First-principles data

[G₀W₀@r2SCAN (with r2SCAN's spin-orbit coupling added)] Mg3ZnSe4 in P-43m, cubic: minimum vertical band gap from one-shot GW with spin-orbit coupling = 3.93 eV, calculated difference between the direct and fundamental band gaps (G0W0+SOC) = 0.00 eV
[r2SCAN] ZnBeSi2N4 in Pc, monoclinic: D_calc = 4.17 g/cm^3, ΔE vs. competing phases = 31 meV atom⁻¹, cohesive energy = 5.37 eV per atom
[r2SCAN+U] Fe17O18 in P-1, triclinic: shear modulus G = 64 GPa, E-modulus = 171 GPa
[r2SCAN] PtGe4 in Ccce: average formation energy E_f for a vacancy set = 1.14 eV
[r2SCAN] Mg3N2 in Ia-3, neutral N vacancy (remark: unsure): vacancy-induced change in total magnetic moment = 0.00 Bohr magnetons
[r2SCAN] NiAsSe in P213, (100) surface: hydrogen adsorption energy calculated with the r²SCAN functional = 0.05 eV, r²SCAN adsorption energy of CO = -0.71 eV, ΔE(H*) − ΔE(CO*) computed with r2SCAN = 0.76 eV
[r2SCAN] Cs2(NO2)(NO3) in Ima2, orthorhombic, (1 0 0) face: E_surf = 0.2 J m-2
[r2SCAN+rVV10] MgTeO4 in P2/c, monoclinic: ΔEf = -1.8 eV per atom
[r2SCAN] BaTiF6 in R-3m, rhombohedral: ΔEf = -4.0 eV per atom
[r2SCAN] AgScSe2 in P-3m1: mean atomic volume = 22 Å^3/atom
[an optimally tuned hybrid (PBE-based)] CuCd2AlS4 in I-4, tetragonal: SR exact-exchange weight from optimal tuning = 26.9 %, WF spread Ω for the orbital used to tune the hybrid = 0.68 Å²
[RPBE] Pd3B (0 1 0) in Pnma, orthorhombic (remark: on (010), nearest to B and Pd): DFT-RPBE O2 dissociation barrier starting from the gas-phase molecule = 0.52 eV
[the study of adsorption in HSE06+D4 (starting from r2SCAN's structures)] MnP-type PdSn (1 0 1): E_ads(H) from HSE06+D4 = -0.15 eV, adsorption energy E_ads of CO calculated using HSE06 with the D4 dispersion correction = -0.88 eV, E_ads(H) − E_ads(CO) (HSE06+D4) = 0.74 eV
[HSE06] Cu3FeS4 in P3m1: calculated bandgap energy = 0.0 eV
[r2SCAN] Sr2MgWO6 (0 1 0) in P21/c, monoclinic (remark: may be polar): E_surf = 2.3 J m-2
[G₀W₀@r2SCAN] Sc6IrO12 in R-3, rhombohedral, start: r²SCAN: fundamental gap from single-shot GW on top of r²SCAN = 1.88 eV, smallest same-spin direct gap from G0W0 on top of r²SCAN = 1.90 eV, CBM spin splitting (G0W0, r²SCAN starting point) = 0.00 eV, valence band edge spin splitting (G0W0 on r2SCAN) = 0.00 eV
[r2SCAN] IrAsSe in P213, (111) surface (remark: may be polar): E_surf = 1.7 J m-2
[r2SCAN] MgPd2In3 in Fd-3m, (331) surface: E_surf = 0.8 J m-2
[HSE06] ZrMoO4 in C2/m, monoclinic: calculated bandgap energy = 0.7 eV
[r2SCAN+rVV10] ZnInAlS4 in I-4, tetragonal: mean atomic volume = 22 Å^3/atom
[r2SCAN] Zr2TiRh3 in P4/mmm, tetragonal: magnetic moment = 0.0 μB per atom
[r2SCAN+D4] AgRhS2 in P21/m, monoclinic: mean atomic volume = 19 Å^3/atom
[RPA, on RPBE's structures] marcasite-type CrSb2 (0 1 1), sites: 1: adsorption energy ΔE_ads of H at the random-phase approximation (RPA) level = 0.18 eV, adsorption energy ΔE_ads of N at the random-phase approximation (RPA) level = 0.80 eV, E_ads(H) − E_ads(N) (RPA) = -0.62 eV
[r2SCAN] Ca2RuZn3 (10-11) in R-3m, rhombohedral: work function = 2.7 eV
[HSE06] Li2SnSeS2 in Cmc21, orthorhombic: mean atomic volume = 23 Å^3/atom
[r2SCAN] Ba3HfSn12O16 (0 1 1) in Pm, monoclinic (remark: perhaps lowered by a distortion): E_surf = 0.3 J m-2
[a hydrogen-like model (on r2SCAN+rVV10's band mass)] Sr3Ga2As4 in C2/c, monoclinic, C dopant on an As site (C_As) (remark: a hydrogen-like estimate): depth of the deepest C level = 0.01 eV, ionisation energy of the C acceptor (EA − E_VBM) = 0.01 eV
[r2SCAN] Hg3BeSe4 in I-42m: D_calc = 7.47 g/cm^3, ΔE vs. competing phases = 29 meV atom⁻¹, cohesive energy = 2.31 eV per atom
[r2SCAN] Sc2Co3Ru in P63/mmc: mean atomic volume = 14 Å^3/atom
[r2SCAN] NaMoN2 (1 0 0) in Pbca, orthorhombic: E_surf = 0.8 J m-2
[r2SCAN] Er2Cu11Ga6 in R-3m: bulk elastic modulus = 124 GPa
[PBEsol] Sc2N (10-17) in R-3m, rhombohedral: work function = 3.1 eV